Simulation summary

Formula & Case & Functional & q_Bader(Al, reacting atom) at the TS [e] & q_Bader(F, reacting atom) at the TS [e] & q_Bader(In, reacting atom) at the TS [e] & q_Bader(C, reacting atom) at the TS [e] \\
\hline
fluorinated α-Al₂O₃ (0001) surface with an F coverage of 15.3 nm⁻² & ligand transfer F* + In(CH3)3 → CH3* + InF(CH3)2, which hands CH3 to a top Al atom (originally bonded to 3 O and 3 F), 1.37 nm² surface cell & r2SCAN+rVV10 & 2.60 & -0.91 & 1.34 & -0.67 \\